Simulation summary

At the PBEsol ΔSCF on r2SCAN+rVV10 geometries level, a surface Hf atom (bonded to 5 O and F, and to O of the adsorbate; 3.4 Å below the adsorbate-free surface's top heavy atom) beside intact adsorbed MoO2Cl2 on F-terminated amorphous HfO2 (6.7 F nm⁻²) (coverage 0.84 per nm²) (remark: its lab check passed, but had no case like this; one small patch, and a learned potential made the glass; the surface is metastable, as it has a lower form; its calibration, in a metal, may not carry over; at best metastable, as a reacted form is lower; less sure for a transition metal in a compound) shows a Hf 4f7/2 core ionization energy (relative to the vacuum level of the surface with no adsorbate, calibrated using one experimental peak) of 22.01 eV.